Crystal & Space group & System & Functional & Result \\
\hline
HfVIrAl & F$\bar{4}$3m & - & r2SCAN meta-GGA & mean Bader charge (Hf) 1.45 e; mean Bader charge (V) 0.50 e; mean Bader charge (Ir) -3.37 e; mean Bader charge (Al) 1.41 e \\
BaZn$_{2}$(BO$_{3}$)$_{2}$ & P2$_{1}$2$_{1}$2$_{1}$ & - & r2SCAN meta-GGA & gap slope with pressure 42.4 meV/GPa; calculated gap slope with log volume -3.10 eV; calculated least direct gap slope with log volume -3.78 eV; hydrostatic bulk modulus 73.3 GPa \\
Rb$_{2}$NpRu$_{3}$O$_{12}$ & P2 & - & r2SCAN meta-GGA & energy of formation -1.67 eV per atom \\
cubic IrHfBa₂O₆ & Fm3̄m & 193Ir Mössbauer effect & r2SCAN meta-GGA & isomer shift against Ir metal (Ir) -1.22 mm/s; quadrupole splitting (Ir) 0.00 mm/s \\
KCaNpCl$_{6}$ & P$\bar{3}$1c & - & r2SCAN+rVV10 & nearest neighbours (Ca–Cl) 2.73 Å; nearest neighbours (Np–Cl) 2.75 Å; nearest neighbours (K–Cl) 3.11 Å \\
MgPd$_{4}$Ga$_{2}$Al & R$\bar{3}$m & - & r2SCAN meta-GGA & colour CIELAB (L*) 80; colour CIELAB (a*) 14; colour CIELAB (b*) 41; colour CIELAB (C*) 43 \\
La$_{2}$MgSb$_{4}$ & P$\bar{4}$m2 & - & r2SCAN+rVV10 & plasma frequency 3.47 eV; rms Fermi velocity 7.57 ×10⁵ m/s; resistivity times mean free path 39.0 ×10⁻¹⁶ Ω m²; lowest plasma frequency 0.61 eV; highest plasma frequency 4.22 eV; resistivity times mean free path along best axis 26.4 ×10⁻¹⁶ Ω m² \\
ScNi$_{9}$Al$_{2}$ & P4/mmm & - & r2SCAN meta-GGA & plasma frequency 3.22 eV; rms Fermi velocity 2.79 ×10⁵ m/s; resistivity times mean free path 16.0 ×10⁻¹⁶ Ω m²; lowest plasma frequency 2.80 eV; highest plasma frequency 3.42 eV; resistivity times mean free path along best axis 14.1 ×10⁻¹⁶ Ω m² \\